Computed values

At the PBE0@PBE level, Ge3Si3N8 (C2) (+2.4% biaxial strain in the (010) plane) shows a computed Eg (direct) of 4.732 eV. At the PBE level, BaSrOSe (P4/mmm, No. 123) (at 6 GPa) shows a computed Eg (direct) of 1.645 eV. Measurements on La2O3 (C-form, Ia-3) find an optical gap of 5.6 eV (film, onset of strong absorption, UV absorption edge). According to PBEsol, bixbyite La₂O₃ has a computed Eg (direct) of 3.604 eV. At the HSE06@PBE level, SnHfSiO6 (P2) (at 3 GPa) shows a computed Eg (direct) of 5.339 eV. According to HSEsol, ordered W₀.₇₅Mo₀.₂₅Se₂ (Pmm2, No. 25) (-0.75% biaxial strain in the (010) plane) has a computed Eg (direct) of 1.555 eV. At the LDA level, K4SrSe2F2 (P4/mmm) (+2.4% uniaxial strain along [001]) shows a computed Eg (direct) of 1.263 eV. According to HSE06, Sc2BiAlO6 (R3) has a computed Eg (direct) of 3.840 eV. According to r2SCANh, Na3PaF8 (I4/mmm) (+2.4% uniaxial strain along [001], other dimensions held) has a computed Eg (direct) of 6.040 eV. At the HSE06@PBE level, PtPdSe₄ (P2₁/c, No. 14) shows a computed Eg (direct) of 1.320 eV. According to GLLB-SC, AlTaO₄ (Cmmm, No. 65) (+3.6% shear strain between [100] and [001]) has a computed Eg (direct) of 4.109 eV. At the PBEsol level, ordered Sn₀.₅Ge₀.₅O₂ (Cmmm, No. 65) (at 7.5 GPa) shows a computed Eg (direct) of 1.337 eV. At the LDA level, Zn2SnGeO6 (R3) (-1% uniaxial strain along [0001]) shows a computed Eg (direct) of 2.088 eV.